DFT results

Calculations on MnFe2PdB2 (Cmm2, No. 35) (biaxially strained by +3% in the (100) plane) with DFT-PBEsol yield a longest Fe–X distance (X = first-shell neighbor) of 2.879 Å and a perpendicular strain ε⊥ along the (100) normal of -2.765 %. Calculations on Fe3Pt3PdNi5 (Pm, No. 6) (+1% uniaxial strain parallel to [100]) with DFT-PBE yield a longest Fe–X distance (X = first-shell neighbor) of 2.851 Å and an average Poisson strain of -0.316 %. With DFT-PBE, we obtain for Fe3Co2Ni7 (Pmmm) a longest Fe–X distance (X = first-shell neighbor) of 2.527 Å. Calculations on Fe3NiB2 (Fmm2, No. 42) (biaxially strained by -1% in the (001) plane) with DFT (LDA) yield a longest Fe–X distance (X = first-shell neighbor) of 2.667 Å and a perpendicular strain ε⊥ along the (001) normal of 1.094 %. With DFT-PBEsol, we obtain for MnFe2Co2Ni7 (Amm2, No. 38) (biaxially strained by -2.4% in the (001) plane) a longest Fe–X distance (X = first-shell neighbor) of 2.507 Å and a perpendicular strain ε⊥ along the (001) normal of 1.564 %. Calculations on MnFe2 (Fmmm, No. 69) with DFT-PBE yield a longest Fe–X distance (X = first-shell neighbor) of 2.463 Å. With DFT-PBEsol, we obtain for Fe2PtNi (Pmm2, No. 25) (biaxially strained by -0.5% in the (010) plane) a longest Fe–X distance (X = first-shell neighbor) of 2.660 Å and a perpendicular strain ε⊥ along the (010) normal of 0.354 %. Calculations on CoFe (Cmmm, No. 65) with DFT-PBEsol yield a longest Fe–X distance (X = first-shell neighbor) of 2.425 Å. Calculations on FeTaO4 (P21/c) (+2.4% uniaxial strain along [100]) with DFT-PBE yield a longest Fe–X distance (X = first-shell neighbor) of 2.083 Å and an average Poisson strain of -0.738 %. Calculations on FePtPdNi (Pmmm, No. 47) (biaxially strained by -0.75% in the (010) plane) with DFT-PBEsol yield a longest Fe–X distance (X = first-shell neighbor) of 2.686 Å and a perpendicular strain ε⊥ along the (010) normal of 0.851 %. Calculations on MnFe4Co3 (Cmm2, No. 35) with DFT-PBE yield a longest Fe–X distance (X = first-shell neighbor) of 2.474 Å. Calculations on Fe3Co5 (Pmm2, No. 25) (-0.75% uniaxial strain parallel to [001]) with DFT-PBE yield a longest Fe–X distance (X = first-shell neighbor) of 2.461 Å and an average Poisson strain of 0.206 %. Calculations on Mn2FeCo (Pmmm) with DFT (LDA) yield a longest Fe–X distance (X = first-shell neighbor) of 2.777 Å. With DFT-PBE, we obtain for FeNiP (Pm, No. 6) (biaxially strained by +1% in the (010) plane) a longest Fe–X distance (X = first-shell neighbor) of 2.720 Å and a perpendicular strain ε⊥ along the (010) normal of -1.135 %. With DFT-PBEsol, we obtain for Fe2PtPdNi4 (Amm2, No. 38) a longest Fe–X distance (X = first-shell neighbor) of 2.675 Å. Calculations on FeCoNi (Imm2, No. 44) (+1% uniaxial strain parallel to [010]) with DFT-PBEsol yield a longest Fe–X distance (X = first-shell neighbor) of 2.489 Å and an average Poisson strain of -0.384 %. Calculations on Fe4Co3Pt (Cmmm) (-2% uniaxial strain along [010]) with DFT-PBEsol yield a longest Fe–X distance (X = first-shell neighbor) of 2.963 Å and an average Poisson strain of 0.751 %. With DFT-PBEsol, we obtain for Fe5Ni (C2/m, No. 12) (+2.4% uniaxial strain parallel to [010]) a longest Fe–X distance (X = first-shell neighbor) of 2.450 Å and an average Poisson strain of -0.987 %. Calculations on Fe3Co (Cmmm, No. 65) (+1.6% uniaxial strain parallel to [100]) with DFT-PBEsol yield a longest Fe–X distance (X = first-shell neighbor) of 2.438 Å and an average Poisson strain of -0.546 %. With DFT-PBEsol, we obtain for MnFePtNi (Pmmm, No. 47) (remark: not the ground state) a longest Fe–X distance (X = first-shell neighbor) of 2.581 Å. Calculations on FeOsBi2I2 (P2/m, No. 10) (biaxially strained by +3% in the (100) plane) with DFT-PBEsol yield a longest Fe–X distance (X = first-shell neighbor) of 2.730 Å and a perpendicular strain ε⊥ along the (100) normal of -2.319 %. Calculations on FeB (Pnma, No. 62) (biaxially strained by -1% in the (010) plane) with DFT-PBEsol yield a longest Fe–X distance (X = first-shell neighbor) of 2.121 Å and a perpendicular strain ε⊥ along the (010) normal of 1.245 %. With DFT-PBEsol, we obtain for FeNiB (Ima2, No. 46) (-2.4% uniaxial strain parallel to [010]) a longest Fe–X distance (X = first-shell neighbor) of 2.696 Å and an average Poisson strain of 0.751 %. Calculations on MnFe2Co (Cmmm, No. 65) (biaxially strained by +3% in the (100) plane) with DFT-PBEsol yield a longest Fe–X distance (X = first-shell neighbor) of 2.445 Å and a perpendicular strain ε⊥ along the (100) normal of -3.052 %. With DFT-PBEsol, we obtain for Mn2FeNi3 (Pmmm) a longest Fe–X distance (X = first-shell neighbor) of 2.628 Å. With DFT (LDA), we obtain for marcasite FeS2 (Pnnm, No. 58) (biaxially strained by -1% in the (001) plane) a longest Fe–X distance (X = first-shell neighbor) of 2.194 Å and a perpendicular strain ε⊥ along the (001) normal of 0.552 %. With DFT-PBEsol, we obtain for Fe5Co3 (C2/m, No. 12) (biaxially strained by -2.4% in the (001) plane) a longest Fe–X distance (X = first-shell neighbor) of 2.449 Å and a perpendicular strain ε⊥ along the (001) normal of 2.008 %. Calculations on ordered Na0.5Li0.5FeF3 (Amm2, No. 38) (-2% uniaxial strain parallel to [001]) with DFT-PBEsol yield a longest Fe–X distance (X = first-shell neighbor) of 2.071 Å and an average Poisson strain of 0.691 %. With DFT-PBE, we obtain for Ca2FeSbO6 (P2_1/m, No. 11) (at 1.5 GPa) (remark: not the ground state) a longest Fe–X distance (X = first-shell neighbor) of 2.116 Å and a (V − V0)/V0 of -1.170 %. With DFT-PBEsol, we obtain for NiFe (Fmmm, No. 69) (-1% uniaxial strain parallel to [100]) a longest Fe–X distance (X = first-shell neighbor) of 2.645 Å and an average Poisson strain of 0.312 %. Calculations on MnFe2Co4Ni5 (Pmmm, No. 47) (+3.6% uniaxial strain parallel to [001]) with DFT-PBEsol yield a longest Fe–X distance (X = first-shell neighbor) of 2.492 Å and an average Poisson strain of -1.160 %. With DFT-PBE, we obtain for Fe2CoCu (P2/m, No. 10) (biaxially strained by +2.4% in the (001) plane) a longest Fe–X distance (X = first-shell neighbor) of 2.606 Å and a perpendicular strain ε⊥ along the (001) normal of -1.400 %.